Calculated properties

[r2SCAN+rVV10] unsupported 8-cation-layer HfO₂ (101) slab cleaved from the monoclinic P21/c phase, 41 Å² surface cell, 2 H₂O added to each of the top and bottom faces (remark: not checked against measurements; sensitive to the arrangement of H): magnitude of the vacuum-level step across the film = 0.01 eV, Δ(E_vac − E_VBM) relative to the bare film (bulk VBM, mean of the two faces) = 0.79 eV
[ωB97M-V//r2SCAN+rVV10] a-SiO₂ slab with 4.1 surface OH per nm², reaction MeSH → SMe* + H* (by S-H scission, opening one of the surface's Si-O bonds; MeSH = methanethiol), 1.45 nm² supercell (remark: not checked against measurements; one patch of a glass that a learned potential made; the slab has a lower form): energy change of reaction from isolated reactants to adsorbed products = 0.14 eV
[optB88-vdW on rev-vdW-DF2 geometries] adsorbate-free Cu(111) surface, ordered monolayer of the amine C18H39N (R-NH2 → RNH2*, R = octadecyl), Γ = 3.64 molecules nm⁻², 1/cell (remark: not checked against measurements; noisy by about 0.05 eV): work function of the bare surface = 5.08 eV
[DFT (PBEsol)] Ca1 In4 Rh1 in Pmma, crystal structure from r²SCAN, cell edges b, c, a in order of increasing length: mean Fermi velocity vF = 7.49 ×10⁵ m/s
[r2SCAN+rVV10] Si(111), with one H on each top Si atom, C atom (in C5H3F6O2; bonded to 2 C and O) of reacted hexafluoroacetylacetone (enol) (turned into C5H3F6O2 (with H from the slab, on Si)), coverage 0.87 per nm² (remark: other products may be lower): d_min(C–C) = 1.34 Å, C-C bond length (max) = 1.51 Å, d(C–O) = 1.34 Å, height relative to the topmost heavy atom of the surface before adsorption = 3.6 Å
[transition-state theory on r2SCAN+rVV10] a-InGaZnO₄ slab with 6.9 surface OH per nm², tricarbonyl(trimethylenemethane)ruthenium adsorbed on a full inhibitor layer of butanethiol (bound by BuSH + OH* → C4H9S* + H2O; 5.2 per nm²), 1.16 nm² supercell (remark: not checked against measurements; one patch of a glass that a learned potential made; the slab has a lower form; with estimated vibrations): log10 of the first-order rate constant for molecular desorption in s⁻¹ at 150 °C = 12.4
[HSE06 on r2SCAN+rVV10 geometries] Pca2_1 ZrO₂:(La,Ge) with 12.5% La and 6.25% Ge on the cation sublattice and 3.12% charge-compensating V_O on the O sublattice, 0 GPa, one Zr₂₆La₄Ge₂O₆₂ quasirandom supercell, lowest of the unconstrained ferroelectric switching paths found, 32 formula units (remark: the polar phase is strongly distorted; a more distorted form of the stress-free polar phase is lower): calculated VBM–CBM gap (at the transition state) = 4.9 eV
[transition-state theory with Eckart tunneling on r2SCAN-D4//ωB97X-D3(BJ)] homogeneous gas-phase silylation step AlH(CH₃)₂ + SiH₄ → AlH(SiH₃)(CH₃) + CH₄ (remark: not checked against measurements): log₁₀ of the rate coefficient in cm³ molecule⁻¹ s⁻¹ at 100 °C in the high-pressure limit = -26.9, log₁₀ of the rate coefficient in cm³ molecule⁻¹ s⁻¹ at 200 °C in the high-pressure limit = -23.9, log₁₀ of the rate coefficient in cm³ molecule⁻¹ s⁻¹ at 300 °C in the high-pressure limit = -22.0, log₁₀ of the rate coefficient in cm³ molecule⁻¹ s⁻¹ at 400 °C in the high-pressure limit = -20.5
[RPBE//r2SCAN+rVV10] β-Si3N4(0001) with 6.0 F and 6.0 NH per nm², after replacing 4.0 N per nm² by 3 F each, 1.50 nm² cell (remark: a rebuilt layer, which a real surface needn't reach): modification-induced vacuum level shift, measured against the potential deep inside the slab = 1.21 eV
[DFT (PBEsol)] Cu_3/c-TaN(100) (clean surface, distorted cubic substrate), most stable structure located, not reacted with the substrate (remark: the same calculation in r2SCAN+rVV10 missed its lab check; a soft, vacancy-free slab, unlike the real crystal): energy released per atom when isolated adatoms aggregate into the cluster (positive if exothermic) = 0.63 eV, detachment energy of one atom to an isolated adatom = 0.94 eV, per-atom energy with the bulk metal as zero = 1.05 eV, per-atom atomization energy of the supported cluster, to free atoms and the bare surface = 3.02 eV
[r2SCAN+rVV10] single Ta atom adsorbed on Mo(110), no reaction with the surface (remark: this method missed its lab check): single-atom adsorption strength relative to the gas-phase atom (higher = more strongly bound) = 7.08 eV
[harmonic transition-state theory on rev-vdW-DF2] CH₂CH* dissociation into C₂H₂* + H* on ScSi(010) (Sc/Si termination, c < a < b setting) (remark: this method missed its lab check on barriers; the program warned about an electronic state): log10 of the reverse rate coefficient in s⁻¹ per surface site at 300 °C, for unit coverages of the reacting species = 4.3